We ran HSE06@PBE on Al2 As1 Ga3 P4(010) surface in Cm (slab thickness = 7.8 Å) and found that its ionisation energy is 5.9 eV.
We ran PBE on ordered Ge0.5Si0.5O2(100) surface in Cmmm (slab thickness = 12.3 Å) and found that its ionisation energy is 8.0 eV.
We ran PBE+D3(BJ) on a sheet of VAsO5 in P-1 (2 layers) and found that its ionisation energy is 8.6 eV.
We ran r2SCAN on the (11-20) surface of In2GaP3 in P3m1 (8.1 Å film) and found that its ionisation energy is 5.5 eV.